optPBE-vdW gives a neutral Liᵢ center in lithium silver iodide LiAg₃I₄ (I-42m, tetragonal) (32-atom supercell, referenced to the pure elements) (remark: doubtful: it includes the strain energy of another functional's geometry) a defect formation energy of 0.33 eV.
HSE06 predicts that a neutral Va(V) center in hafnium vanadium carbide Hf₃VC₄ (Pm-3m, cubic) (32-atom supercell, referenced to the pure elements) (remark: doubtful: it includes the strain energy of another functional's geometry) has a defect formation energy of 5.31 eV.
PBEsol gives a Ni(Cu) center in intermetallic AuCuIn (I4mm, tetragonal) (1 in every 9 substituted) a substitution energy of -0.04 eV.
HSE06 gives Cd3Zn3S4Te2 (Cm) a computed width of the largest electronic gap close to EF of 1.346 eV and a computed ε(lowest unoccupied) − ε(highest occupied) of 1.346 eV.